DFT results

DFT-LDA run on Si2Ge2H, sheet, with Br for the outermost H finished: E_vac − E_VBM = 5.7 eV
SevenNet-0 (machine-learned potential) run on RbHgF3 [Pm-3m] finished: K0 = 45 GPa
WC run on LaYO3(11-20) surface [P3m1], 7.6 Å film (remark: doubtful: it includes the strain energy of another functional's geometry) finished: E_surf = 1.2 J/m2
r2SCAN meta-GGA run on Cd2HgZnSe4 [P1], Cu substituting for Hg, 1 in 4 (remark: doubtful: it includes the strain energy of another functional's geometry) finished: substitutional energy = 0.7 eV